First-principles data

Within GW (G0W0@PBE), LaYBr$_3$Cl$_3$ (space group P$\bar{6}$) (1/1 SL) (remark: doubtful) is found to have a calculated band-gap energy of 6.90 eV.

Within rSCAN, TaInSe$_2$ (space group P$\bar{6}$m2) (remark: doubtful: it includes the strain energy of another functional's geometry) is found to have a formation energy from the elements of -0.75 eV/atom.

Within PBE+D3(BJ), a freestanding sheet of InGaTe$_2$ (180°-twisted bilayer with Te in the hollow position) is found to have a bilayer E$_{bind}$ per unit area of 0.312 J m⁻².

Within PBE, CoIrNi$_2$Cu$_4$ (space group Pm) (1/1 SL) is found to have a density of 10.77 g/cm³, an average distance from each atom to its closest neighbor of 2.529 Å, an a-axis lattice constant of 4.420 Å, a lattice parameter b of 2.582 Å, a unit-cell parameter c of 8.413 Å and a conventional unit-cell parameter β of 90.03 °.

Within PBE+D3(BJ), a sheet of MoTe2 (two layers, turned 180°, Te over Mo) is found to have a bilayer E$_{bind}$ per unit area of 0.588 J m⁻².

Sc2TaNbO8 (space group Cmmm) (1 + 1 superlattice) was studied in PBE, where its bulk elastic modulus equals 185 GPa.

TaNb$_3$BiAsP$_2$ (space group Pmm2) (1/1 SL) was studied in PET-OMAD-S (machine-learned potential), where its formation energy from the elements equals -0.58 eV/atom.

Sr$_2$Pd$_4$As$_2$SbP (space group P4mm) (2/2 SL) was studied in MACE-MPA-0 (machine-learned potential), where its formation energy from the elements equals -0.77 eV/atom.